{"compound": "trigonal Ni₂Al₃", "space_group": "P3̄m1", "system": "vacancy-mediated Si diffusion, on Ni's site, paired with a vacancy of Ni, rich limits set by the pure elements or spontaneous vacancies, ignoring other compounds", "method": "RPBE on r²SCAN geometries", "remark": "the same calculation in r2SCAN missed its lab check; the whole cell distorts, so it may depend on the cell's size; an upper bound; diffusion in real samples may be far faster", "activation energy of diffusion with equilibrium vacancies, Ni-rich [eV]": 4.30, "activation energy of diffusion with equilibrium vacancies, Al-rich [eV]": 2.81}
{"compound": "trigonal Nb₂N", "space_group": "P3̄1m", "system": "vacancy-mediated Bi diffusion, on Nb's site, paired with a vacancy of Nb, rich limits set by the pure elements or spontaneous vacancies, ignoring other compounds", "method": "PBEsol on r²SCAN geometries", "remark": "the same calculation in r2SCAN missed its lab check; diffusion in real samples may be far faster", "activation energy of diffusion with equilibrium vacancies, Nb-rich [eV]": 5.82, "activation energy of diffusion with equilibrium vacancies, N-rich [eV]": 4.21}
{"compound": "TiSi", "space_group": "Pnma", "system": "Bi migration by the vacancy mechanism, on Si's site, paired with a vacancy of Si, axes b < c < a, rich limits set by the pure elements or spontaneous vacancies, ignoring other compounds", "method": "optB86b-vdW on r²SCAN geometries", "remark": "the same calculation in r2SCAN missed its lab check; an upper bound; diffusion in real samples may be far faster", "activation energy of diffusion with equilibrium vacancies, Ti-rich [eV]": 3.66, "activation energy of diffusion with equilibrium vacancies, Si-rich [eV]": 5.20}
{"compound": "hexagonal TaSi₂", "space_group": "P6₂22", "system": "vacancy-mediated Sc diffusion, on Ta's site, paired with a vacancy of Ta, rich limits set by the pure elements or spontaneous vacancies, ignoring other compounds", "method": "RPBE on r²SCAN geometries", "remark": "the same calculation in r2SCAN missed its lab check; an upper bound; diffusion in real samples may be far faster", "activation energy of diffusion with equilibrium vacancies, Ta-rich [eV]": 8.30, "activation energy of diffusion with equilibrium vacancies, Si-rich [eV]": 6.96}
{"compound": "V2N", "space_group": "P-31m", "system": "Ir migration by the vacancy mechanism, on V's site, paired with a vacancy of V, rich limits set by the pure elements or spontaneous vacancies, ignoring other compounds", "method": "PBEsol on r²SCAN geometries", "remark": "the same calculation in r2SCAN missed its lab check; diffusion in real samples may be far faster", "activation energy of diffusion with equilibrium vacancies, V-rich [eV]": 5.28, "activation energy of diffusion with equilibrium vacancies, N-rich [eV]": 3.59}
{"compound": "tetragonal CuAl₂", "space_group": "I4/mcm", "system": "vacancy-mediated Bi diffusion, on Al's site, paired with a vacancy of Al, rich limits set by the pure elements or spontaneous vacancies, ignoring other compounds", "method": "r²SCAN", "remark": "this method missed its lab check; an upper bound; diffusion in real samples may be far faster", "activation energy of diffusion with equilibrium vacancies, Cu-rich [eV]": 1.51, "activation energy of diffusion with equilibrium vacancies, Al-rich [eV]": 1.75}
{"compound": "NbN", "space_group": "P-6m2", "system": "Ir migration by the vacancy mechanism, on N's site, paired with a vacancy of N, rich limits set by the pure elements or spontaneous vacancies, ignoring other compounds", "method": "PBEsol on r²SCAN geometries", "remark": "the same calculation in r2SCAN missed its lab check; diffusion in real samples may be far faster", "activation energy of diffusion with equilibrium vacancies, Nb-rich [eV]": 4.09, "activation energy of diffusion with equilibrium vacancies, N-rich [eV]": 6.75}
{"compound": "orthorhombic RhSi", "space_group": "Pnma", "system": "vacancy-mediated Pt diffusion, on Rh's site, paired with a vacancy of Rh, axes b < a < c, rich limits set by the pure elements or spontaneous vacancies, ignoring other compounds", "method": "PBEsol on r²SCAN geometries", "remark": "the same calculation in r2SCAN missed its lab check; diffusion in real samples may be far faster", "activation energy of diffusion with equilibrium vacancies, Rh-rich [eV]": 5.72, "activation energy of diffusion with equilibrium vacancies, Si-rich [eV]": 3.95}
{"compound": "cubic ZrC", "space_group": "Fm3̄m", "system": "vacancy-mediated In diffusion, on Zr's site, paired with a vacancy of Zr, rich limits set by the pure elements or spontaneous vacancies, ignoring other compounds", "method": "RPBE on r²SCAN geometries", "remark": "the same calculation in r2SCAN missed its lab check; a lower path may be missing; diffusion in real samples may be far faster", "activation energy of diffusion with equilibrium vacancies, Zr-rich [eV]": 8.78, "activation energy of diffusion with equilibrium vacancies, C-rich [eV]": 7.90}